{"formula": "gas-phase dissociation ZnMe(NSi2H6) → Zn(NSi2H6) + CH3", "xc": "CCSD(T)//ωB97X-D3(BJ)", "remark": "not checked against measurements", "0 K bond dissociation energy [eV]": 3.33}
{"formula": "the gas-phase dissociation GeF4(NH3) → GeF3(NH3) + F", "xc": "PBE0-D3(BJ)//ωB97X-D3(BJ)", "remark": "not checked against measurements", "0 K bond dissociation energy [eV]": 5.16}
{"formula": "reaction AsOI(g) → AsI(g) + O(g)", "xc": "r2SCAN-D4//ωB97X-D3(BJ)", "remark": "not checked against measurements", "0 K bond dissociation energy [eV]": 5.04}
{"formula": "the gas-phase dissociation RuCpCl(CO) → RuCl(CO) + Cp", "xc": "ωB97M-V//ωB97X-D3(BJ)", "remark": "not checked against measurements; a ground state's spin is unsure", "0 K bond dissociation energy [eV]": 4.04}
{"formula": "the gas-phase dissociation Mo(CO)(PH3) → Mo(PH3) + CO", "xc": "ωB97M-V//ωB97X-D3(BJ)", "remark": "not checked against measurements; a ground state's spin is unsure; a species has a lower, rearranged form; the neutral has a lower form", "0 K bond dissociation energy [eV]": 1.18}
{"formula": "gas-phase dissociation Rh(hfac)(cod) → Rh(cod) + hfac", "case": "cod: 1,5-cyclooctadiene, hfac: hexafluoroacetylacetonato", "xc": "ωB97M-V//ωB97X-D3(BJ)", "remark": "not checked against measurements", "0 K bond dissociation energy [eV]": 4.70}
{"formula": "gas-phase dissociation c-C5HF7 → C5HF6 (SMILES F[C]1C(F)=CC(F)(F)C1(F)F) + F", "case": "parent molecule: 1,3,3,4,4,5,5-heptafluorocyclopentene", "xc": "ωB97M-V//ωB97X-D3(BJ)", "remark": "not checked against measurements", "0 K bond dissociation energy [eV]": 4.50}
{"formula": "the gas-phase dissociation FeCp2 → FeCp + Cp", "xc": "r2SCAN-D4//ωB97X-D3(BJ)", "remark": "not checked against measurements; a ground state's spin is unsure", "0 K bond dissociation energy [eV]": 4.57}
{"formula": "the gas-phase dissociation TaO(NH2) → TaO + NH2", "xc": "B2GP-PLYP-D3(BJ)//ωB97X-D3(BJ)", "remark": "not checked against measurements", "0 K bond dissociation energy [eV]": 3.99}
{"formula": "reaction AlBr3(CO)(g) → AlBr2(CO)(g) + Br(g)", "xc": "B2GP-PLYP-D3(BJ)//ωB97X-D3(BJ)", "remark": "not checked against measurements", "0 K bond dissociation energy [eV]": 4.30}
{"formula": "the gas-phase dissociation BCl3(SMe2) → BCl3 + Me2S", "xc": "B2GP-PLYP-D3(BJ)//ωB97X-D3(BJ)", "remark": "not checked against measurements", "0 K bond dissociation energy [eV]": 0.68}
{"formula": "reaction GeH2Cl(g) → GeHCl(g) + H(g)", "xc": "ωB97M-V//ωB97X-D3(BJ)", "remark": "not checked against measurements", "0 K bond dissociation energy [eV]": 1.84}
{"formula": "reaction IrOBr3(g) → IrOBr2(g) + Br(g)", "xc": "B2GP-PLYP-D3(BJ)//ωB97X-D3(BJ)", "remark": "not checked against measurements", "0 K bond dissociation energy [eV]": 1.93}
{"formula": "gas-phase dissociation Si(CH2Ph)Cl3 → Si(CH2Ph)Cl2 + Cl", "xc": "r2SCAN-D4//ωB97X-D3(BJ)", "remark": "not checked against measurements", "0 K bond dissociation energy [eV]": 4.65}
{"formula": "the gas-phase dissociation WCl5(OEt) → WCl5 + OEt", "xc": "PBE0-D3(BJ)//ωB97X-D3(BJ)", "remark": "not checked against measurements; a structure keeps a stray imaginary mode", "0 K bond dissociation energy [eV]": 2.72}
{"formula": "gas-phase dissociation InMe(OAc) → In(OAc) + CH3", "xc": "B2GP-PLYP-D3(BJ)//ωB97X-D3(BJ)", "remark": "not checked against measurements", "0 K bond dissociation energy [eV]": 0.62}
{"formula": "reaction PH2(SiH3)(g) → PH(SiH3)(g) + H(g)", "xc": "PBE0-D3(BJ)//ωB97X-D3(BJ)", "remark": "not checked against measurements", "0 K bond dissociation energy [eV]": 3.33}
{"formula": "reaction CFCl(g) → CCl(g) + F(g)", "xc": "CCSD(T)//ωB97X-D3(BJ)", "remark": "not checked against measurements", "0 K bond dissociation energy [eV]": 4.91}
{"formula": "the gas-phase dissociation SO(OH)2 → SO(OH) + OH", "case": "parent molecule: sulfurous acid", "xc": "ωB97M-V//ωB97X-D3(BJ)", "remark": "not checked against measurements", "0 K bond dissociation energy [eV]": 3.14}
{"formula": "reaction WO2(OH)(g) → WO(OH)(g) + O(g)", "xc": "ωB97M-V//ωB97X-D3(BJ)", "remark": "not checked against measurements", "0 K bond dissociation energy [eV]": 7.11}
{"formula": "gas-phase dissociation EtNH2 → CH3CHNH2 + H", "case": "parent molecule: ethylamine", "xc": "PBE0-D3(BJ)//ωB97X-D3(BJ)", "remark": "not checked against measurements", "0 K bond dissociation energy [eV]": 3.68}
{"formula": "reaction ZrCl2I(g) → ZrClI(g) + Cl(g)", "xc": "CCSD(T)//ωB97X-D3(BJ)", "remark": "not checked against measurements", "0 K bond dissociation energy [eV]": 5.25}
{"formula": "gas-phase dissociation InMe2F → InMe2 + F", "xc": "PBE0-D3(BJ)//ωB97X-D3(BJ)", "remark": "not checked against measurements", "0 K bond dissociation energy [eV]": 5.06}
{"formula": "unimolecular gas-phase decomposition of Co(SiCl3)(CO)2 to Co(CO)2 + SiCl3", "xc": "B2GP-PLYP-D3(BJ)//ωB97X-D3(BJ)", "remark": "not checked against measurements; the double hybrid and the other functionals disagree; a ground state's spin is unsure; spin-contaminated", "0 K bond dissociation energy [eV]": 1.33}
{"formula": "gas-phase dissociation InH(NMe3) → In(NMe3) + H", "xc": "B2GP-PLYP-D3(BJ)//ωB97X-D3(BJ)", "remark": "not checked against measurements", "0 K bond dissociation energy [eV]": 2.51}
{"formula": "reaction MoBr3(g) → MoBr2(g) + Br(g)", "xc": "B2GP-PLYP-D3(BJ)//ωB97X-D3(BJ)", "remark": "not checked against measurements", "0 K bond dissociation energy [eV]": 3.42}
{"formula": "gas-phase dissociation RuMeF2 → RuF2 + CH3", "xc": "ωB97M-V//ωB97X-D3(BJ)", "remark": "not checked against measurements", "0 K bond dissociation energy [eV]": 1.98}
{"formula": "the gas-phase dissociation H2NCH2CH2NH2 → NH2CH2CH2NH + H", "case": "parent molecule: ethylenediamine", "xc": "r2SCAN-D4//ωB97X-D3(BJ)", "remark": "not checked against measurements", "0 K bond dissociation energy [eV]": 3.97}
{"formula": "the gas-phase dissociation V(OiPr)3 → V(OiPr)2 + OiPr", "xc": "B2GP-PLYP-D3(BJ)//ωB97X-D3(BJ)", "remark": "not checked against measurements", "0 K bond dissociation energy [eV]": 3.55}
{"formula": "gas-phase dissociation MoO2(acac) → MoO(acac) + O", "case": "acac: acetylacetonato", "xc": "B2GP-PLYP-D3(BJ)//ωB97X-D3(BJ)", "remark": "not checked against measurements; a ground state's spin is unsure", "0 K bond dissociation energy [eV]": 6.68}
{"formula": "gas-phase dissociation PH(tBu) → P(tBu) + H", "xc": "PBE0-D3(BJ)//ωB97X-D3(BJ)", "remark": "not checked against measurements", "0 K bond dissociation energy [eV]": 3.15}
{"formula": "the gas-phase dissociation CuCl(thf) → Cu(thf) + Cl", "case": "thf: tetrahydrofuran", "xc": "B2GP-PLYP-D3(BJ)//ωB97X-D3(BJ)", "remark": "not checked against measurements", "0 K bond dissociation energy [eV]": 4.88}